Simulation summary

We ran r2SCAN ΔSCF on HSE06 geometries on an added Sn atom (bonded to 4 O at 2.09 to 2.44 Å; 6.7 Å into the amorphous InGaZn4O7 from the interface) at Sn on Zn's site with added H (charge +1; 6.2 Å into the amorphous InGaZn4O7 from the interface) in a stack of a-Al₂O₃/a-InGaZn₄O₇ stack (remark: atoms' shifts narrowly missed their lab check; one small model of the interface; includes a wider rearrangement of the stack) and found that its Sn 3d5/2 peak position (binding energy, amorphous InGaZn₄O₇ VBM at zero, calibrated to one experimental peak) is 484.66 eV.